r2SCAN on HSE06 geometries gives Ir on Ga's site in InGaZnO4 (space group P2/m) (Ga and Zn ordered in rows, charge 0, spin 1, about Cs symmetry, nucleus: In with 6 O at 2.16 to 2.25 Å, 3.72 Å from the atom with the most spin) (remark: the isotropic part lacks core polarization) a Fermi contact hyperfine parameter a of ¹¹⁵In of 6.53 MHz and an anisotropic ¹¹⁵In hyperfine interaction constant b (A∥ = a + 2b) of 0.51 MHz.
HSE06 hybrid DFT gives Nb at the Hf position next to Ba at the Hf position (NbHf–BaHf) in monoclinic HfO2 (in its lowest form at each charge) (remark: the supercell may bias an open shell's anisotropy; not checked against measurements) a lowest eigenvalue of the elastic dipole tensor in charge state -2, with the Fermi level at the VBM (positive for lattice expansion) of 13.8 eV, a middle eigenvalue of the elastic dipole tensor, charge state -2, EF at the valence band maximum (positive for lattice expansion) of 24.0 eV and a maximum eigenvalue of the elastic dipole tensor Pij for q = -2 and EF = E_VBM (positive = expansive) of 34.2 eV.
r2SCAN meta-GGA predicts that a Zn atom (bonded to 4 O; to 5 O without the defect; 2.87 Å from the defect) at an O vacancy holding one H (charge +1; as H on metal; the missing O was bonded to 2 Ga and 1 Zn; nearest metals Ga at 1.7 Å, Zn at 2.0 Å, Ga at 2.5 Å, Zn at 2.9 Å and Ga at 3.1 Å) in amorphous Ga-Zn oxide (Ga:Zn = 2:1) (remark: such values missed their lab check; a learned potential made the glass; includes a lasting rearrangement of the glass) has a ⁶⁷Zn C_Q of 22.2 MHz and an EFG asymmetry parameter η of 0.61.
PBEsol ΔSCF on r2SCAN+rVV10 geometries gives a Si atom (in C3H9Si; bonded to 3 C, and to O of the surface) of the adsorbed product of the step O-H* + SiMe3(NMe2) → O-SiMe3* + HNMe2 on hydroxylated w-ZnO(10-10), 3.0 OH_t + 3.0 OH_b + 3.0 H2O per nm² (coverage 0.75 per nm²) (remark: not checked against measurements; the product may have lower forms) a ΔBE(Si 2p3/2) vs. Si bonded to N and 3 C in Me3SiNMe2(g) of -0.90 eV.
RPBE + harmonic transition-state theory on rescaled rev-vdW-DF2 geometries and vibrations predicts that O diffusion from a deeper to a shallower site at Co/Si-terminated CoSi2(110) (the most weakly bound atom of an adsorbed layer of 9.9 O atoms/nm² (8 per cell), with the others left on the surface, from its most stable site 2.15 to 4.3 Å deep to that up to 2.15 Å deep) (remark: not checked against measurements) has a rate constant at 200 °C expressed as log₁₀(k/s⁻¹) of 5.9, a rate constant at 300 °C expressed as log₁₀(k/s⁻¹) of 7.2 and a rate constant at 400 °C expressed as log₁₀(k/s⁻¹) of 8.0.
HSE06 hybrid DFT gives a K interstitial defect next to C at the O position (K_i–C_O) in alpha-quartz O2Si (space group P3221) (net spin 1 μB at charge 0 and 0 μB at charge -1) (remark: such values missed their lab check) a 0 K emission peak width (FWHM) for capture of a CBM electron by the 0 charge state of 0.69 eV and a PL band width W(0 K) for hole capture by the -1 state of 0.69 eV.
rev-vdW-DF2 predicts that Al(C2H5)2(MeCp) adsorbed on Al-terminated D023-ZrAl3(110) (remark: this method missed its lab check; some starts fell apart, so it may be short-lived) has an Ead (negative = bound) of -1.21 eV and a formation energy E_f with respect to solid aluminum and gaseous CH4 and H2 of 7.95 eV.
r2SCAN+rVV10 predicts that the reaction Si-O + H2 → Si-H + H-O of one molecule with one Si-O bond in Si4O5N2 glass (at one 1.69 Å bond picked for a low transition state, with the attacked Si bonded to 3 N and 1 O, and the leaving O to 2 Si at an angle of 94° to the bond, at the transition state) (remark: a learned potential made the glass; other bonds change too) has a net atomic charge on the attacked Si (Bader) of 3.06 e, a partial charge (Bader) on the leaving O of -1.51 e, a Bader charge on the attacking H atom of the molecule of -0.41 e and an AIM charge on the hydrogen atom being transferred of 0.32 e.
transition-state theory on PBEsol gives an isolated Zr adatom on W(211) (remark: the same calculation in r2SCAN+rVV10 missed its lab check on barriers) a per-path rate constant for hopping in the direction with the second-lowest barrier at 25 °C of 2.1e-36 s⁻¹, a per-path rate constant for hopping in the direction with the second-lowest barrier at 100 °C of 1.1e-26 s⁻¹, a per-path rate constant for hopping in the direction with the second-lowest barrier at 250 °C of 1.3e-15 s⁻¹ and a per-path rate constant for hopping in the direction with the second-lowest barrier at 400 °C of 1.7e-09 s⁻¹.
r2SCAN+rVV10 predicts that a single V atom adsorbed on monolayer MoTe2 (remark: this method missed its lab check on metal adatoms; the program warned about an electronic state) has an Ead, free-atom reference (negative for exothermic adsorption) of -1.839 eV.
PBEsol on HSE06 geometries predicts that a missing N atom next to Si at the B position (VN–SiB) in h-BN (space group P63/mmc) (at the measured lattice, charge -1, spin 1/2, about C2 symmetry, nucleus: B with 2 N at 1.43 to 1.48 Å and 1 Si at 1.96 Å, 1.96 Å from the atom with the most spin, mean of 2 alike) has an isotropic ¹¹B hyperfine coupling constant of 43.3 MHz, an axial part b of the boron-11 hyperfine tensor (where A∥ = a + 2b) of 12.3 MHz, a ¹¹B nuclear quadrupole coupling eQV_zz/h of 3.40 MHz and a spin density integrated over the atom's Voronoi cell of 0.171 electrons.
r2SCAN meta-GGA predicts that an O atom (bonded to 3 In; 3.65 Å from the defect) at an O vacancy with one H 2.6 Å away (charge -1; as H on metal; the missing O was bonded to 3 In; the metals nearest to the vacant site are In at 1.9 Å, In at 2.2 Å, In at 2.3 Å, In at 2.9 Å and Zn at 3.2 Å) in amorphous InGaZnO_x (In/Ga/Zn molar ratio 10/1/1) (remark: such values missed their lab check; a learned potential made the glass; it may ionize in a larger cell; metals trap two of the electrons, and in HSE06 such forms are almost never as stable as charge +1) has a nuclear quadrupole coupling constant C_Q of ¹⁷O of 3.54 MHz and an EFG asymmetry parameter η of 0.19.
r2SCAN ΔSCF on r2SCAN+rVV10 geometries gives a Cl atom (in Cl2OW; bonded to W, and to Al of the surface) of reacted WOCl4 (split into Cl2OW (on Al and O) and 2 × Cl (on Al)) on clean α-Al2O3(0001) slab (coverage 0.73 per nm²) (remark: its lab check passed, but had no case like this; other products may be lower) a binding energy Eb of the chlorine 2p3/2 level with respect to the vacuum level of the surface without adsorbates (calibrated to one measured line) of 205.00 eV.
HSE06 on r2SCAN geometries predicts that Co on Al's site at the threading screw (c-type) dislocation in AlN (space group P63mc) (Burgers vector [0001], line along [0001], lowest core structure found, one defect per 10.0 Å of line) (remark: the same calculation in r2SCAN missed its lab check in Si) has a defect–dislocation binding energy for q = -1, positive for attraction of 1.48 eV, a defect–dislocation binding energy for q = 0, positive for attraction of 2.05 eV and a defect–dislocation binding energy for q = -2, positive for attraction of 3.36 eV.
harmonic transition-state theory on RPBE//rev-vdW-DF2 predicts that the reaction Ru(acac)3* → Ru(CH3C(O)CC(CH3)O)(acac)2* + H* on Al-terminated RuAl(100) precovered with 11.2 H per nm² (1.61 nm² cell, acac: acetylacetonate) (remark: the barrier may be far too high, as the path may not begin at the reactant's lowest pose; any barrier to entering the layer is left out; may be too fast, as any rise to the separated fragments isn't counted) has a log10 of the reactive sticking coefficient at 300 °C, neglecting site blocking by the layer of -22.9.
HSE06-D3(BJ)//r2SCAN+rVV10 predicts that the etch step (*N)2(*NH)SiF + F2(g) → (*N)2SiF2···*NHF (F2 adding across the Si-N back bond (to *NH)) on non-crystalline Si3N4 with areal densities of 4.3 fluorine atoms/nm² and 4.3 NH groups/nm² (at the Si that starts bonded to F at 1.59, N at 1.69, N at 1.80 and N at 1.84 Å, 1.16 nm² cell) (remark: not checked against measurements; one patch of a glass that a learned potential made; one site of one small amorphous model; the surface is metastable, as it has a lower form) has a reaction energy at the most favourable site found (product relative to separated reactants) of -2.03 eV.